With r2SCAN+rVV10, we obtain for an inhibitor layer of bis(dimethylamino)dimethylsilane (bound by SiMe2(NMe2)2 + H* → SiC4H12N* + C2H7N) on amorphous TiO2 with 4.1 OH per nm² (1.46 nm² cell, 0.7 molecules per nm²) (remark: one patch of a glass that a learned potential made) a fraction of the surface covered by the molecules' van der Waals spheres of 0.26, a diameter of the widest opening of 7.9 Å and a mean height of the molecules' top atoms above the surface of 3.0 Å.
Calculations on the CF2OCFCF2⁻ + F fragmentation pathway of electron attachment to an isolated CF3OCF=CF2 molecule (parent molecule: perfluoro(methyl vinyl ether)) with CCSD(T)//ωB97X-D3(BJ) (remark: not checked against measurements) yield a thermochemical threshold energy at 0 K of 3.24 eV.
With HSE06 on r2SCAN+rVV10 geometries, we obtain for cubic rocksalt (B1) AlN with 16.7% scandium substitution on the cation sublattice (σ = 0, single SQS configuration, Al40Sc8N48) (remark: not checked against measurements) a highest filled level relative to the wurtzite phase's (aligned at the anions) of 1.06 eV and a lowest empty level relative to the wurtzite phase's (aligned at the anions) of -0.38 eV.
Calculations on wurtzite GaN with Y on 8.33% of the cation sites ((0001) film at +1% biaxial strain, one quasi-random Ga44Y4N48 cell) with r2SCAN+rVV10 yield a density of 5.934 g/cm³, an effective polar phonon frequency (perpendicular to c) of 522 cm-1 and an effective polar phonon frequency (along c) of 484 cm-1.
Calculations on Ir in Fm-3m (under a constant hydrostatic pressure of 4 GPa, in tension along [100], other stresses relaxed, stress and strain counted from the hydrostatic state) with RPBE (remark: past the first instability in r2SCAN) yield a true tensile stress (at 27.5% tensile strain) of 48.0 GPa, a true tensile stress (at 30% tensile strain) of 47.4 GPa and a true tensile stress (at 32.5% tensile strain) of 46.3 GPa.
Calculations on gaseous Mo(C2H4)⁺ (sextet, cation of: (ethylene)molybdenum) with ωB97X-D3(BJ) yield a zero-point energy of 1.446 eV, a lowest harmonic wavenumber of 259 cm-1 and a highest harmonic wavenumber of 3247 cm-1.
Calculations on bond cleavage in gaseous TaHCl3⁻ yielding TaCl3⁻ and a neutral H atom with ωB97M-V//ωB97X-D3(BJ) (remark: not checked against measurements; a ground state's spin is unsure) yield a dissociation energy at 0 K of 3.24 eV.
Calculations on Hf(NMe2)4 adsorbed on hydroxylated monoclinic HfO2(-111), with 2.3 terminal OH and 2.3 bridging OH per nm² (coverage 0.76 per nm², reacted: split into HfC6H18N3 (on Hf and O) and C2H7N (with H from the surface, unbound), 1 Hf-N bond opened) with HSE06-D3//r2SCAN+rVV10 (remark: not checked against measurements; other products may be lower) yield a reactive adsorption energy from the gas (negative if exothermic) of -4.24 eV.
With ωB97X-D3(BJ), we obtain for gaseous CoH(CO)2 (name: dicarbonylhydridocobalt) a Co-H distance of 1.586 Å, a shortest Co-C distance (center to ligand) of 1.880 Å, a longest Co-C distance (center to ligand) of 1.898 Å, a C-Co-C angle of 103 degrees, a smallest C-Co-H angle of 102 degrees and a largest C-Co-H angle of 154 degrees.
Calculations on interstitial Y in amorphous Si3N4 (ground-state site in each structural model, averaged over models) with PBEsol on r2SCAN geometries (remark: not checked against measurements; a learned potential made the glass; the guest binds to a flaw of the glass in some cells; an electronic state is unsure; charge or spin leaves the guest in some cells) yield a transition level above valence band (+1/0) of 2.16 eV.
Calculations on Sc3PbC in Pm-3m, no. 221 (DFT-r2SCAN optimised crystal structure) with r2SCAN yield a mean Fermi velocity of 3.53 ×10⁵ m/s.
With r2SCAN+rVV10//rev-vdW-DF2, we obtain for cyclo[CH(SiCl2)CHCHCHCH] adsorbed on Sc/Si-terminated ScSi(010) (axes c < a < b) (remark: the same calculation in rev-vdW-DF2 missed its lab check; the program warned about an electronic state) a formation energy (against HCl(g), SiH4(g), CH4(g) and H2(g)) of 2.46 eV.
Calculations on the fourth intermediate in the aqueous cleavage of the Si-N bond of Si(NH2)2(OH)-NHSiH3 (a cluster model of silicon nitride) by water (helped by H2PO4⁻) (3 further explicit waters, etchant at 1 mol/L, associative path; at this point: adduct) with ωB97M-V/SMD//B3LYP-D4 yield a Si-N Wiberg bond order (bond to the leaving group) of 0.65, an intrinsic atomic orbital charge on the central Si of 1.75 e and an intrinsic atomic orbital charge on the leaving N of -1.19 e.
Calculations on gaseous Si(NHEt)(OMe)3 with PBE0-D3(BJ) yield a Si-N distance (centre to ligand) of 1.695 Å, a Si-O distance (centre to ligand) of 1.627 Å, an intrinsic atomic orbital charge on the central Si of 1.75 e and a Bader charge on the central Si of 3.24 e.
Calculations on wurtzite Al0.75Sc0.25N with 16.7% Y on the cation sublattice (film orientation (0001), +1% biaxial strain, Al28Sc12Y8N48 simulation cell, one quasi-random structure) with PBEsol (remark: the same calculation in r2SCAN+rVV10 missed its lab check) yield an optical permittivity perpendicular to c of 5.74 and an optical permittivity along c of 6.02.
Calculations on a Zn atom (neighbours O at 1.89, 1.91, 1.94 and 2.01 Å; nearest metal Ga at 2.86 Å; 3.48 Å from the defect) at an O vacancy (charge +2; the missing O was bonded to 1 In and 3 Zn; nearest metals Zn at 1.8 Å, Zn at 2.7 Å, In at 3.1 Å, Zn at 3.5 Å and Ga at 3.6 Å) in amorphous oxide with a metal composition of In:Ga:Zn = 2:1:2 with HSE06 on r2SCAN geometries (remark: such values missed their lab check; a learned potential made the glass; includes a lasting rearrangement of the glass) yield a quadrupole coupling C_Q of ⁶⁷Zn of 20.8 MHz and a field-gradient asymmetry η of 0.28.
Calculations on interstitial H in amorphous InGaZnO4 (Fermi level at the conduction band minimum, against ½H2) with HSE06 (relaxed in HSE06) (remark: a learned potential made the glass; the activation energy is too high, to judge by measurements) yield a standard deviation over samples of the lowest formation energy plus long-range migration barrier (charge +1) of 0.06 eV.
With r2SCAN with HSE06 band edges, we obtain for Ti on Al's site in wurtzite AlN in P63mc (remark: this method missed its lab check on levels) a zero phonon line (hole capture at charge 0) of 3.88 eV, a relaxation energy (hole capture at charge 0) of 0.80 eV, a mean phonon energy (hole capture at charge 0) of 84 meV, a lower bound on the Huang Rhys factor (hole capture at charge 0) of 9.5, a classical barrier to nonradiative capture (hole capture at charge 0) of 2.96 eV and an emission width at 300 K (hole capture at charge 0) of 0.64 eV.
With PBE0-D3(BJ), we obtain for gaseous WCl5I a W-Cl distance (centre to ligand) of 2.284 Å, a W-I distance (centre to ligand) of 2.664 Å, an intrinsic atomic orbital charge on the central W of 1.25 e and a Bader charge on the central W of 2.46 e.
Calculations on HfCl4 adsorbed on hydroxylated monoclinic ZrO2(001), with 7.5 bridging OH per nm² (coverage 0.93 per nm², intact) with r2SCAN+rVV10 yield a deformation energy of the surface of 1.41 eV, a deformation energy of the adsorbate of 1.72 eV, an interaction energy of the deformed adsorbate and surface of -5.89 eV, a nonlocal dispersion term of the adsorption energy of -0.61 eV, a zero-point energy change on adsorption of 0.03 eV and a highest harmonic wavenumber of the adsorbate of 354 cm-1.
With RPBE, we obtain for a 4-atom W cluster on TiN(111), with a full layer of F in the places of the next N (lowest form found, unreacted with the surface) (remark: the same calculation in r2SCAN+rVV10 missed its lab check; a larger cell may hold a lower, longer shape; rests on an intact structure that is metastable against reacting with the surface; a lower structure may have been missed; an idealized termination) a binding energy per atom against isolated adatoms (positive if bound) of 3.59 eV, an energy to detach one atom as an isolated adatom of 5.05 eV, an energy per atom relative to the bulk metal of 4.03 eV, a binding energy per atom against free atoms (positive if bound) of 3.62 eV and an energy to split into adsorbed clusters of 2 and 2 atoms of 5.53 eV.
With a collision-limit estimate on PBE0-D3(BJ) with Lindemann falloff, we obtain for the gas-phase reaction MoBr4 → MoBr3 + Br (remark: not checked against measurements) a log10 of an upper bound on the rate constant in s⁻¹ (300 °C, in 100 Pa of N2) of -9.6.
Calculations on a C atom (in a molecule with no bond to the surface; bonded to O and Co; one of 6 alike) of intact adsorbed dicobalt hexacarbonyl tert-butylacetylene on amorphous SiO2 with 4.1 Si-CH3 per nm² (coverage 0.69 per nm²) with r2SCAN on r2SCAN+rVV10 geometries (remark: one small patch, and a learned potential made the glass) yield a Bader charge of C (ground state) of 0.99 e and a range of the initial-state C 1s shifts over the like atoms (highest less lowest) of 0.25 eV.
With harmonic transition-state theory on RPBE//rev-vdW-DF2, we obtain for loss of one H atom from adsorbed CH2CC to the surface, forming CHCC* and H*, on Si-terminated TaSi2(10-12) (remark: the surface itself rearranges) a log10 of the backward rate constant in s⁻¹ (300 °C, per site at unit coverages) of 5.0.
With B2GP-PLYP-D3(BJ)//ωB97X-D3(BJ), we obtain for the gas-phase dissociative electron attachment e⁻ + GeCl3(NMe2) → GeCl3⁻ + NMe2 (remark: not checked against measurements) a thermochemical threshold energy at 0 K of -0.66 eV.
Calculations on Ru(C2H5)Cl(CO)3* dissociation into RuCl(CO)3* and C2H5* on Ru(0001) with rev-vdW-DF2 (remark: this method puts whole depositions too far uphill; a ligand is bound by another atom than usual) yield a reaction energy (each species adsorbed separately) of -0.71 eV.
Calculations on a freestanding NW (wire axis ∥ [111], D = 1.64 nm) of Mo in Im-3m, no. 229 (37 atoms per period) with r2SCAN (remark: not checked against measurements) yield an excess energy over the bulk crystal (0 K) of 0.758 eV/atom and an excess energy per nominal surface area (0 K) of 3.18 J/m².
Calculations on the Al termination of the (100) surface of NiAl in Pm-3m, no. 221 (unreconstructed surface) with LDA on rescaled PBEsol geometries (remark: not checked against measurements) yield a surface energy (chemical potentials midway between the pure elements' limits) of 2.23 J/m².
Calculations on the reactant complex of the gas-phase oxidative addition Mo(CH2CHCH2)Cp(CO) + H2O → MoH(CH2CHCH2)Cp(OH)(CO) (in the singlet electronic state) with PW6B95-D3(BJ)//ωB97X-D3(BJ) (remark: not checked against measurements) yield an enthalpy at 298 K relative to the separated reactants of -72.7 kJ/mol.
Calculations on a Cu adatom on Ni(100) with transition-state theory on r2SCAN+rVV10 with RPBE's prefactor (remark: this method missed its lab check on barriers) yield a rate per path of hopping in the easiest direction (25 °C) of 450 s⁻¹, a rate per path of hopping in the easiest direction (100 °C) of 43000 s⁻¹, a rate per path of hopping in the easiest direction (250 °C) of 7.6e+06 s⁻¹ and a rate per path of hopping in the easiest direction (400 °C) of 1.4e+08 s⁻¹.
With PBEsol + Boltzmann transport with a constant mean free path, we obtain for Li2CuSn in F-43m, no. 216 (DFT-r2SCAN optimised crystal structure) (remark: the same calculation in r2SCAN missed its lab check) an apparent carrier density from the size of the mean Hall coefficient at 295 K of 2.95 ×10²² cm⁻³ and a Hall mobility at 295 K per nm of mean free path of 1.90 cm²/(V s).
Calculations on MgNi6Si6 in P6/mmm, no. 191 (DFT-r2SCAN optimised crystal structure) with LAK + Boltzmann transport with a constant mean free path (remark: the same calculation in r2SCAN missed its lab check; a component's sign depends on the scattering that is assumed; so anisotropic that a polycrystal's value can lie far from the mean) yield an ordinary weak-field Hall coefficient at 295 K (negative if electron-like) (field along a) of -1.81 ×10⁻¹⁰ m³/C, an ordinary weak-field Hall coefficient at 295 K (negative if electron-like) (field along c) of -4.74 ×10⁻¹⁰ m³/C and an ordinary weak-field Hall coefficient at 295 K (negative if electron-like) (averaged over directions) of -2.78 ×10⁻¹⁰ m³/C.